First-principles data

Calculations on Y6Zn3AlGa2 [Immm] with PBEsol yield a lowest Γ-point phonon frequency excluding acoustic modes (imaginary reported as negative) of 54.15 cm^-1. Calculations on V2Co3 [I4/mmm] (at 16 gigapascals) with SevenNet-l3i5 (machine-learned potential) yield a lowest Γ-point phonon frequency excluding acoustic modes (imaginary reported as negative) of 123.3 cm^-1. Calculations on Ga3Al2As4Sb [Cm] with PET-MAD-S 1.6 (machine-learned potential) yield a lowest Γ-point phonon frequency excluding acoustic modes (imaginary reported as negative) of 62.15 cm^-1. With PBEsol, we obtain for Si3C [P-3m1] a lowest Γ-point phonon frequency excluding acoustic modes (imaginary reported as negative) of 90.92 cm^-1. With r2SCAN, we obtain for BaHBrCl [Pm] (+1% biaxial (001) strain at constant perpendicular cell length) a lowest Γ-point phonon frequency excluding acoustic modes (imaginary reported as negative) of 44.70 cm^-1, a ⟨ε∞⟩ of 2.953 and a n∞ (orientational average) of 1.718. Calculations on LiCdPS4 [I-4] with r2SCAN yield a lowest Γ-point phonon frequency excluding acoustic modes (imaginary reported as negative) of 61.06 cm^-1, a ⟨ε∞⟩ of 4.328, a n∞ (orientational average) of 2.080 and a signed birefringence (nε − nω) of 0.011. With PBEsol0, we obtain for HfAuAl [F-43m] a lowest Γ-point phonon frequency excluding acoustic modes (imaginary reported as negative) of 170.0 cm^-1. With r2SCAN, we obtain for MnCo5P [P4/mmm] (remark: doubtful) a lowest Γ-point phonon frequency excluding acoustic modes (imaginary reported as negative) of 56.17 cm^-1. With r2SCAN, we obtain for Cd3ZnS2Se2 [P3m1] a lowest Γ-point phonon frequency excluding acoustic modes (imaginary reported as negative) of 32.13 cm^-1, a directionally averaged lattice thermal conductivity κL at 300 K of 6.998 W/(m·K), an in-plane (⊥ c) lattice thermal conductivity at 300 K of 7.415 W/(m·K), a κL,c(300 K) of 6.163 W/(m·K) and an isotropic average of the lattice thermal conductivity tensor at 300 K in the absence of isotopic disorder of 7.215 W/(m·K). With PBEsol, we obtain for Au2Sb [Fm-3m] a lowest Γ-point phonon frequency excluding acoustic modes (imaginary reported as negative) of 70.10 cm^-1. Calculations on PNO2Cl6 [C2/m] with rVV10 yield a lowest Γ-point phonon frequency excluding acoustic modes (imaginary reported as negative) of -263.8 cm^-1. With PET-OMat-S+D3(BJ) (machine-learned potential), we obtain for Sr2CdCl6 [P-31m] (at 1.5 gigapascals) a lowest Γ-point phonon frequency excluding acoustic modes (imaginary reported as negative) of -47.97 cm^-1.